Calculated properties

* (001) VZnO3 surface (space group Pnma), 5.0 Å film: PBEsol+DMFT largest long-lived d-shell local moment in the paramagnetic state 1.013 μB, largest instantaneous d-shell moment m_inst 1.592 μB
* stannite CdCu2SiTe4 (space group I-42m), Cd-site Cr (CrCd), 1 in 4: PBEsol+DMFT largest long-lived d-shell local moment in the paramagnetic state 4.613 μB, largest instantaneous d-shell moment m_inst 4.660 μB
* Ag2Pd9Mo (space group P4/mmm): PBEsol+DMFT largest long-lived d-shell local moment in the paramagnetic state 0.457 μB, largest instantaneous d-shell moment m_inst 1.905 μB
* AlMn2B2 MAB phase: PBEsol+DMFT largest long-lived d-shell local moment in the paramagnetic state 0.450 μB, largest instantaneous d-shell moment m_inst 1.855 μB